In₆NSb₃As₂ [Cm] | MS-PBEl (remark: doubtful: it includes the strain energy of another functional's geometry) | formation energy: 0.02 eV per atom
AlGa₃As₂Sb₂ [Pm], Zn_Ga (site 3 of 3), 1 in 12 | DFT (LDA) (remark: doubtful: it includes the strain energy of another functional's geometry) | substitution energy: 0.49 eV